transition-state theory on ωB97M-V//r²SCAN+rVV10 run on methylated amorphous SiO2 (a model of SiOCH), with 2.8 Si-CH3 and 1.4 OH per nm², reaction O-H* + RuCpEt(CO)2 → O-RuEt(CO)2* + CpH (RuCpEt(CO)2 = dicarbonyl(cyclopentadienyl)(ethyl)ruthenium) at a full inhibitor layer of bis(dimethylamino)dimethylsilane (bound by SiMe2(NMe2)2 + H* → SiC4H12N* + C2H7N; 0.7 per nm²), 1.45 nm² cell, gas at 10 Pa (remark: not checked against measurements; one patch of a glass that a learned potential made; the slab may have a lower form; with estimated vibrations) finished: log10 of the net rate per site in s⁻¹, ignoring competing reactions (150 °C) = -19.7, log10 of the net rate per site in s⁻¹, ignoring competing reactions (250 °C) = -15.4, log10 of the net rate per site in s⁻¹, ignoring competing reactions (350 °C) = -12.8